DFT results

La4Br5Cl [C2/m], neutral La vacancy (next to 4 Br and 2 Cl), 30-atom cell | TM | electronic DOS in a window of about ±0.4 eV centered on the Fermi energy 0.453 states/eV per atom